## palladium silicide (Pd3Si2) in R-3m, +2.4% biaxial strain parallel to (0001), zero out-of-plane strain
DFT (PBEsol) results
remark: without LO-TO splitting
top zone-centre optical mode: 362 cm^-1

## TaNb2Al9 intermetallic in Fmmm
DFT (PBEsol) results
remark: without LO-TO splitting
top zone-centre optical mode: 381 cm^-1

## cadmium mercury beryllium telluride (CdHg2Be2Te5) in R3m
r2SCAN meta-GGA results
remark: without LO-TO splitting
top zone-centre optical mode: 477 cm^-1

## potassium barium tantalum oxide (K2BaTa2O7) in I4/mmm, at 4 GPa
HSE06 hybrid DFT results
remark: without LO-TO splitting
top zone-centre optical mode: 853 cm^-1

## Hf4MoPd in P4/mmm
MACE-MPA-0 (machine-learned potential) results
remark: without LO-TO splitting
top zone-centre optical mode: 142 cm^-1

## MgB2C2 in I4/mcm
DFT-LDA results
remark: without LO-TO splitting
top zone-centre optical mode: 1414 cm^-1

## Cu3Sc3SiSe8 in P-4
DFT (PBEsol) results
remark: without LO-TO splitting
top zone-centre optical mode: 402 cm^-1

## potassium thallium indium iodide (K2Tl3InI6) in C2
DFT (PBEsol) results
remark: without LO-TO splitting
top zone-centre optical mode: 115 cm^-1

## SiCl3 in R-3, at 4 GPa
optPBE-vdW results
remark: without LO-TO splitting
top zone-centre optical mode: 622 cm^-1

## Ge3S2BrCl in Cm
DFT-LDA results
remark: without LO-TO splitting
top zone-centre optical mode: 270 cm^-1

## potassium strontium iodide (KSrI3) in Cmcm
DFT (PBEsol) results
remark: without LO-TO splitting
top zone-centre optical mode: 135 cm^-1

## Cd2Zn3O5 in Cm, -1.2% uniaxial strain along [100]
DFT (PBEsol) results
remark: without LO-TO splitting
top zone-centre optical mode: 538 cm^-1

## BiTeF in P3m1, +1.6% axial strain along [11-20] at fixed cross-section
DFT-LDA results
remark: doubtful: it relaxed to a cell whose proportions differ from the given one's by over 8%; without LO-TO splitting
top zone-centre optical mode: 187 cm^-1

## potassium lithium antimonide (K2LiSb) in F-43m
MACE-MPA-0 (machine-learned potential) results
remark: without LO-TO splitting
top zone-centre optical mode: 211 cm^-1

## Ca4PBiO in I4mm
SevenNet-0 (machine-learned potential) results
remark: without LO-TO splitting
top zone-centre optical mode: 302 cm^-1

## Ti2W intermetallic in I4/mmm
EAM (force field) results
remark: without LO-TO splitting
top zone-centre optical mode: 277 cm^-1

## YCoAl5 intermetallic in P4/mmm
r2SCAN meta-GGA results
remark: without LO-TO splitting
top zone-centre optical mode: 397 cm^-1

## BaZn2Ni intermetallic in R-3m
MACE-MPA-0 (machine-learned potential) results
remark: without LO-TO splitting
top zone-centre optical mode: 183 cm^-1

## CdGe2O5 in C2/c
r2SCAN meta-GGA results
remark: without LO-TO splitting
top zone-centre optical mode: 877 cm^-1

## Hg2Cd3S4Se in R3m, (0001) biaxial strain, ε = +1%
r2SCAN meta-GGA results
remark: without LO-TO splitting
top zone-centre optical mode: 286 cm^-1

## V4GeSn3 in Amm2
MACE-MPA-0 (machine-learned potential) results
remark: without LO-TO splitting
top zone-centre optical mode: 269 cm^-1

## YAuSTe in R-3m
vdW-DF2 results
remark: without LO-TO splitting
top zone-centre optical mode: 257 cm^-1

## strontium calcium gallium arsenide (SrCa2Ga2As4) in C2/m
r2SCAN meta-GGA results
remark: without LO-TO splitting
top zone-centre optical mode: 257 cm^-1

## Hg3SSe2 in P3m1
GAM results
remark: without LO-TO splitting
top zone-centre optical mode: 234 cm^-1